Computed values

* 2H-molybdenum disulphide, selenium–oxygen defect pair (Se_{S}–O_{S}), 2H polytype, at the measured lattice, charge 0: r²SCAN (remark: such values missed their lab check, which had only other elements) Mo 3d E_B(defective) − E_B(pristine) in the initial-state picture for an atom 3.5 Å from the defect centre 0.24 eV, Mo 3d E_B(defective) − E_B(pristine) in the initial-state picture for an atom 3.6 Å from the defect centre -0.05 eV, initial-state S 2p core-level shift (CLS) in binding energy vs. pristine bulk, mean over 2 atoms 4.1 Å from the defect centre -0.04 eV, initial-state S 2p core-level shift (CLS) in binding energy vs. pristine bulk, mean over 2 atoms 4.2 Å from the defect centre 0.01 eV, S 2p E_B(defective) − E_B(pristine) in the initial-state picture for an atom 4.7 Å from the defect centre -0.04 eV